Computed values

Hf3V8Mo (Cm), neutral V vacancy (site 2 of 4), 36-atom cell
functional: HSE06 hybrid DFT
near-Fermi-level density of states (DOS, window half-width ≈ 0.4 eV): 0.941 states/eV per atom

Ti3W3Al2C4 (No. 156)
functional: DFT (PBEsol)
near-Fermi-level density of states (DOS, window half-width ≈ 0.4 eV): 0.452 states/eV per atom

Ca4MgIn3 (No. 166), Hg substituting for In (14-fold site), on 1 of 12 sublattice sites
functional: r²SCAN+SOC
near-Fermi-level density of states (DOS, window half-width ≈ 0.4 eV): 0.460 states/eV per atom

PtPd3In4 (No. 146)
functional: r²SCAN+SOC
near-Fermi-level density of states (DOS, window half-width ≈ 0.4 eV): 0.285 states/eV per atom

ScVFe4 (No. 216)
functional: DFT (PBEsol)
remark: doubtful
near-Fermi-level density of states (DOS, window half-width ≈ 0.4 eV): 1.176 states/eV per atom
degree of spin polarisation around EF: -17.48 %
largest local spin magnetic moment μ_spin: 1.678 μB

TiSnS2Se2 (Imm2), In substituting for Ti, 1 in 6
functional: optB88-vdW
near-Fermi-level density of states (DOS, window half-width ≈ 0.4 eV): 0.339 states/eV per atom

V2Pd2AgAu (No. 5)
functional: r2SCAN meta-GGA
remark: doubtful
near-Fermi-level density of states (DOS, window half-width ≈ 0.4 eV): 0.636 states/eV per atom
degree of spin polarisation around EF: 8.88 %
largest local spin magnetic moment μ_spin: 1.903 μB

Ta3Ir5 (No. 65)
functional: r2SCAN meta-GGA
near-Fermi-level density of states (DOS, window half-width ≈ 0.4 eV): 0.631 states/eV per atom